Calculated properties

Calculations on YIn2GaN4 (space group P3m1) with rev-vdW-DF2 yield a m_e* of 0.11 m_e.
Calculations on Br6 Cs1 Ge1 Sc1 (space group No. 149) with AM05 (remark: doubtful) yield a m_e* of 7.38 m_e.
Calculations on Mg4ZnO5 (space group R3m) with r2SCAN+D4 yield a m_e* of 0.35 m_e.
With HSE06, we obtain for Li3PTe4 (space group P-43m) a m_e* of 0.69 m_e.